Q: What does r2SCAN meta-GGA give for an O atom (neighbours Zn at 2.03 Å (which has 4 O), In at 2.10 Å (5 O), In at 2.11 Å (6 O), In at 2.17 Å (6 O); 3.94 Å from the defect) at an O vacancy holding one H (charge -1; as H on metal; the missing O was bonded to 1 In and 3 Zn; nearest metals Zn at 1.6 Å, Zn at 1.8 Å, In at 2.0 Å, Zn at 2.2 Å and Zn at 3.1 Å) in amorphous In-Ga-Zn oxide (In:Ga:Zn = 5:1:6) (remark: such values missed their lab check; a learned potential made the glass; it may ionize in a larger cell; metals trap two of the electrons, and in HSE06 such forms are almost never as stable as charge +1)?
A: The oxygen-17 quadrupolar coupling C_Q is 3.66 MHz and the asymmetry η_Q of the quadrupole coupling tensor is 0.51.

Q: What does HSE06 ΔSCF on r²SCAN+rVV10 geometries give for a Cl atom (bonded to Si of the surface) of the adsorbed product of the step HfCl4 → HfCl3* + Cl* on clean β-Si₃N₄(0001) slab (adsorbed at a surface density of 0.67 × 10¹⁴ per cm²) (remark: its lab check passed, but had no case like this; the surface is metastable, as it has a lower form; the product may have lower forms)?
A: The Cl 2p3/2 binding energy (referenced to the vacuum level of the adsorbate-free surface, calibrated to one measured line) is 204.26 eV.